crystal; space group; case; method; remark; valence band maximum below the vacuum level [eV]
ZrTiS2Se2; -; nanosheet; DFT (r2SCAN); doubtful; 5.58
K2LiGaAs2(1 1 0) surface; Cmce, #64; 14.4 Å thick; DFT (r2SCAN); -; 3.48
Rb4GaI5(1 0 0) surface; I4, #79; 11.2 Å thick; DFT (LDA); -; 5.02
RbLiCl2; Cmcm; (100) surface, 4.1 Å film; HSEsol; -; 7.55